Simulation summary

Task: estimate the DFT (PBEsol) result for the neutral Rb vacancy (V_Rb) (4-fold site) in Rb3PtO4 (I4/mmm, No. 139) (32-site supercell, all Δμ = 0 relative to the elemental phases).
Answer: formation energy 2.74 eV